DFT results

r²SCAN+SOC predicts that TaNbPd12Zn2 (I4/mmm) (remark: doubtful: it includes the strain energy of another functional's geometry) has a heat of formation of -0.47 eV atom⁻¹.

r2SCAN predicts that a Fe atom occupying an Al lattice site (site 2 of 7) in MoAl4 (Cm) (1/24 substitution) (remark: doubtful: it includes the strain energy of another functional's geometry) has a ΔE_sub of 1.35 eV.

PBEsol predicts that a neutral H interstitial in ScPdZn4 (F-43m) (24-atom cell) has a DOS within ~0.4 eV of E_F of 0.590 states/eV per atom.

r2SCAN gives a (10-10) film of Sc3Ru2NiSn3 (about 13 Å thick (on the ordered crystal's own axes), with Hf for the outermost Sc) a workfunction of 4.20 eV.

PBEsol predicts that a W atom occupying a Ta lattice site (site 1 of 3) in a sheet of Ta5S8 (1/10 substitution) has a ΔE_sub of 1.28 eV.

HSE06 predicts that the (110) surface plane of TaPt (P4/nmm) (t_film = 7.1 Å) (remark: doubtful) has a DOS within ~0.2 eV of E_F of 0.534 states/eV per atom.

PBEsol predicts that a Zr atom occupying a Nb lattice site in Ti3NbAl2C2 (P3m1) (1/4 substitution) has a ΔE_sub of 0.16 eV.

PBEsol gives a neutral Si-on-Cr antisite defect in LaCr2Si2C (P4/mmm) (24-atom supercell) a DOS within ~0.4 eV of E_F of 0.625 states/eV per atom, a near-E_F spin polarization of 6.27 %, a total magnetization of the cell of 2.338 μ_B and a largest atomic spin magnetic moment of 0.661 μ_B.

r2SCAN predicts that the neutral Zn vacancy in CaMgZn2Al2 (P-3m1) (36-atom supercell) has a DOS within ~0.4 eV of E_F of 0.363 states/eV per atom.

r²SCAN+D3(BJ) predicts that a sheet of Na2UI6 (R-3) (2 layers) has a valence band maximum below the vacuum level of 6.21 eV.

r2SCAN predicts that a Sn atom occupying a Ga lattice site in Y4Cu2ZnGa (R-3m) (1/4 substitution) has a unit cell dimension a of 4.993 Å, a lattice parameter c of 24.67 Å, an average nearest-neighbor distance at the 8-coordinate dopant site of 3.155 Å and a change in average atomic volume of 1.331 %.

HSE06 predicts that the (11-20) surface of TiBiSe2 (P-6m2) (3.5 Å film) (remark: doubtful) has a workfunction of 5.01 eV.

PET-MAD-S 1.6 (machine-learned potential) gives the (001) surface of Au8In2Ge (Immm) (11.8 Å film) a surface energy of 0.87 J m⁻².

MACE-MPA-0 (machine-learned potential) predicts that the neutral Pd vacancy (next to 3 Hf, 3 In, 4 Pd and 1 Zr) in HfZrPd4In2 (P-6m2) (32-atom supercell, referenced to the pure elements) has a formation energy of 1.28 eV.

HISS predicts that the (010) surface plane of Cu2O3 (Fdd2) (t_film = 11.9 Å) has a valence band maximum below the vacuum level of 8.53 eV.

PBEsol gives the (110) surface plane of YHfIr2 (P4/mmm) (t_film = 4.5 Å) a workfunction of 3.73 eV.

PBEsol+DMFT predicts that the (001) surface plane of Fe2Pd6Cu (Fmmm) (t_film = 11.6 Å) has a calculated energy band gap of 0.00 eV.

rev-vdW-DF2 predicts that a sheet of NbSnS2Se2 (C2/m) (1 layer) has a DOS within ~0.2 eV of E_F of 0.435 states/eV per atom.

LDA gives a Mn atom occupying a Mg lattice site (10-fold site) in Mg4AuSn (R-3m) (1/16 substitution) (remark: doubtful) a total magnetization of the cell of 3.731 μ_B.

PBEsol gives Ba4GaGe7 (P-6m2) a heat of formation of -0.54 eV atom⁻¹.

rMS-RPBEl predicts that Ni2Zn3Sn2 (P63/mmc) has a DOS within ~0.4 eV of E_F of 0.274 states/eV per atom.

AM05 predicts that the (10-10) surface plane of La6GaSn2 (P-62m) (t_film = 21.2 Å) has a DOS within ~0.2 eV of E_F of 1.286 states/eV per atom.

rigid-ion Morse (force field) predicts that ZnSiO3 (Pnma) has a Debye temperature Θ_D from the average sound velocity of 750.2 K.

LAK predicts that a Na atom occupying a Cd lattice site in chalcopyrite CdSnP2 (1/10 substitution) (remark: doubtful: it includes the strain energy of another functional's geometry) has a ΔE_sub of 0.98 eV.

HSE06 predicts that Sr2Ag2In (C2/c) (remark: doubtful: it includes the strain energy of another functional's geometry) has a heat of formation of -0.35 eV atom⁻¹.

GAM gives the (001) surface plane of BaNiSi (Cmce) (t_film = 15.0 Å) a DOS within ~0.2 eV of E_F of 0.821 states/eV per atom.

r2SCAN gives Ti5Se4 (I4/m) a heat of formation of -1.19 eV atom⁻¹.

PBEsol gives Fe substituting for Co in Rb2RhCo2S4 (Fmmm) (1 in 8) a total magnetization of the cell of 13 μ_B and a largest atomic spin magnetic moment of 2.154 μ_B.

PBEsol gives the (110) surface plane of TaNb10 (C2/m) (t_film = 9.6 Å) a DOS within ~0.2 eV of E_F of 1.077 states/eV per atom.

r2SCAN gives a Sr atom occupying a Ba lattice site in Ba2H3I (P-3m1) (with 12.5% strontium) a calculated widest band gap in the vicinity of the Fermi level of 2.684 eV and a calculated E_LUMO − E_HOMO of 2.684 eV.

rev-vdW-DF2 gives the (100) surface plane of Mg3La2Pd2 (C2/m) (t_film = 14.4 Å) a workfunction of 3.02 eV.

HSE06 gives the (010) surface of SrSiO3 (Pna21) (16.9 Å film) an average nearest-neighbor distance of 1.766 Å, a slab thickness between the outermost nuclei of 15.01 Å and a shortest interatomic distance d_min of 1.577 Å.